When KTaO3 perovskite ((111) film, in-plane biaxial strain of +2%, s.g. Cm, pseudocubic lattice vectors a ≤ b ≤ c, one domain, T = 0 K, at fixed strain) is calculated with r2SCAN+rVV10 with PBEsol's Born charges and ε∞ (remark: this method missed its lab check; functionals disagree on how polar it is; seems to include a switch that may be irreversible; the cell is polar, so this may be a frozen ferroelectric's response; r2SCAN+rVV10 missed a lab check of how strain shifts anatase's soft mode; the soft mode is very sensitive to the pseudopotentials), the out-of-plane induced polarization at 1 MV/cm (softer sense) is 24.48 μC/cm² and the dielectric energy storage density under 1 MV/cm perpendicular to the film for the softer field sign is 7.43 J/cm³.